r²SCAN+D3(BJ) gives the Si_{Se} defect in trigonal Se (selenium) (P3₁21, no. 152) (1/27 substitution) (remark: doubtful: it includes the strain energy of another functional's geometry) a substitutional energy of 0.73 eV.

PET-OMat-S (machine-learned potential) predicts that the As_{C} defect in cubic Si₇C (P4̄3m, no. 215) (1/4 substitution) has a substitutional energy of -1.44 eV.

PBEsol predicts that the Sb_{Ge} defect (next to 3 Ge and 1 Si) in orthorhombic Ge₂Si (Pmn2₁, no. 31) (1/16 substitution) (remark: doubtful: it includes the strain energy of another functional's geometry) has a substitutional energy of 0.95 eV.

PBEsol predicts that the C_{N} defect in rhombohedral Al₂NP (R3̄m, no. 166) (1/7 substitution) has a substitutional energy of 0.98 eV.

PBEsol predicts that the Ni_{Ti} defect in orthorhombic BaSrTi₂O₆ (BST50) (Amm2, no. 38) (1/8 substitution) has a substitutional energy of 8.31 eV.

SevenNet-l3i5 (machine-learned potential) predicts that the Zn_{Ga} defect in a sheet of AlGaCl₆ (1/4 substitution) has a substitutional energy of 0.77 eV.

PET-OMAD-S (machine-learned potential) predicts that the Pb_{Al} defect (site 2 of 2) in monoclinic ScAlN₂ (C2/m, no. 12) (1/6 substitution) has a substitutional energy of 6.06 eV.

r²SCAN+rVV10 predicts that the Ga_{Sn} defect in monoclinic TiSnS₄ (P2/m, no. 10) (1/4 substitution) (remark: doubtful: it includes the strain energy of another functional's geometry) has a substitutional energy of 0.30 eV.

r²SCAN+SOC gives the Ti_{Nb} defect (site 2 of 3) in rhombohedral TaNb₃C₃ (R3m, no. 160) (1 in every 12, with +1.5% equibiaxial strain parallel to (0001) in the ordered crystal's frame) (remark: doubtful: it includes the strain energy of another functional's geometry) a substitutional energy of -0.15 eV.

PBEsol predicts that the Bi_{Pb} defect in tetragonal In₄Sn₃Pb (I4̄2m, no. 121) (1/4 substitution) has a substitutional energy of -0.21 eV.

LDA gives the K_{Ag} defect in orthorhombic AgAuF₄ (silver tetrafluoroaurate) (Fmmm, no. 69) (1/4 substitution) a substitutional energy of -4.38 eV.

PET-OMAD-S (machine-learned potential) gives N substituting for C (next to 3 Nb and 1 Si) in NbSiC2 (P63mc) (1 in 16) a substitutional energy of -2.20 eV.